rhombohedral RbBiSe2 in #166 by SCAN -> cell volume per atom 32.1 Å3/atom
trigonal Sn2V2Te5 in #164 by rVV10 -> net magnetic moment μ 0.46 μB/atom